DFT results

| formula | space group | system | functional | remark | result |
|---|---|---|---|---|---|
| β-Si3N4 | P63/m | Pb on Si's site | HSE06 | a further charge may be stable | maximum stable charge state 0.00 e; lowest thermodynamically stable charge state -2 e |
| wurtzite AlN with Zn on 12.5% of the cation sites and Hf on 12.5% of the cation sites | - | stress-free, one quasi-random Al36Zn6Hf6N48 cell, uniform polarization reversal through the layered hexagonal structure | HSE06 on r²SCAN+rVV10 geometries | not checked against measurements | ferroelectric switching energy barrier 163.5 meV per formula unit |
| dried amorphous SiO2, with strained, exposed Si and 1.4 free OH per nm² | - | reaction PCl3 → PCl2* + Cl* (opening one of the surface's Si-O bonds), 1.45 nm² cell | ωB97M-V//r²SCAN+rVV10 | not checked against measurements; one patch of a glass that a learned potential made; the slab has a lower form | E(adsorbed products) − E(separated reactants) -1.69 eV |
| the aqueous equilibrium [Cr(NH3)4(H2O)2]³⁺ ⇌ [Cr(NH3)4(OH)(H2O)]²⁺ + H⁺ | - | - | ωB97M-V/SMD//B3LYP-D4 with 12 explicit outer waters | this method missed its lab check; the method's mean absolute error on like measurements is 1.6 log units | acidity constant pK_a at 25 °C 2.2; standard Gibbs energy of reaction (ΔrG°) at 25 °C 12.3 kJ/mol |